First-principles data

| compound | space group | system | method | remark | result |
|---|---|---|---|---|---|
| WPtCu | P4/nmm, tetragonal | - | HSE | - | computed E_gap 0.00 eV |
| HfS₃ | P2₁/m, monoclinic | Au dopant on a S site (Au_{S}) (site 1 of 3), substitution level 1/24 | rVV10 | doubtful | total spin magnetic moment of the cell 0.333 Bohr magnetons; largest atomic spin magnetic moment 0.120 Bohr magnetons |
| BaLa₂Co(11-20) slab | P-3m1, trigonal | 6.1 Å thick | GGA-PBEsol | doubtful: this method may have relaxed the cell to another structure than the given one | work function Φ 2.71 eV |
| Mg₂ZrPt₃ | P4/mmm, tetragonal | - | r²SCAN | - | lattice constant a 3.027 angstrom; length of lattice vector c 10.71 angstrom |